Computed values

NbSb2(001)/SrTiO3(100) was studied in r2SCAN+rVV10, where its shortest distance across equals 2.09 Å and its interface dipole equals -0.12 eV.
Within r2SCAN+rVV10, HfTe5(010)/Te(10-10) is found to have a shortest distance across of 3.45 Å and an interface dipole of -0.11 eV.
Within r2SCAN+rVV10, PrMg(111)/cubic ZrO2(111) is found to have a shortest distance across of 2.00 Å and an interface dipole of 0.03 eV.
Within r2SCAN+rVV10, I4/mmm ZrAl3(001) on I-42m Cu2CdSnS4(001) is found to have a shortest distance across of 2.61 Å and an interface dipole of -0.15 eV.
Within r2SCAN+rVV10, Ca(111)/CaAgP(0001) is found to have a shortest distance across of 2.82 Å and an interface dipole of 1.12 eV.
Ni3P(110)/AlSb(110) was studied in r2SCAN+rVV10, where its shortest distance across equals 2.35 Å and its interface dipole equals 0.43 eV.
HfSiS(001)/GaP(100) was studied in r2SCAN+rVV10, where its shortest distance across equals 2.81 Å and its interface dipole equals -0.42 eV.
CrB4(100)/RuSb2(010) was studied in r2SCAN+rVV10, where its shortest distance across equals 2.33 Å and its interface dipole equals -1.00 eV.
cubic TaN(100)/AgInTe2(001) was studied in r2SCAN+rVV10, where its shortest distance across equals 2.79 Å and its interface dipole equals -2.29 eV.
Within r2SCAN+rVV10, Cmcm HfGe2(010) on I4/mmm Ba4As2O(001) is found to have a shortest distance across of 2.56 Å and an interface dipole of 2.28 eV.
Ti2O3(01-12)/ZnSnF6(01-12) was studied in r2SCAN+rVV10, where its shortest distance across equals 1.83 Å and its interface dipole equals -4.04 eV.
HfRu(110)/CsHgF3(110) was studied in r2SCAN+rVV10, where its shortest distance across equals 2.01 Å and its interface dipole equals -0.69 eV.
ZrB12(100)/monoclinic BiVO4(010) was studied in r2SCAN+rVV10, where its shortest distance across equals 1.45 Å and its interface dipole equals -0.31 eV.
NbIr3(111)/Al4CO4(010) was studied in r2SCAN+rVV10, where its shortest distance across equals 2.10 Å and its interface dipole equals 0.21 eV.
Within r2SCAN+rVV10, Fm-3m Rh(111) on Pnma SrV2O6(001) is found to have a shortest distance across of 2.02 Å and an interface dipole of 0.62 eV.
Te(10-10)/InP(100) was studied in r2SCAN+rVV10, where its shortest distance across equals 2.49 Å and its interface dipole equals -0.63 eV.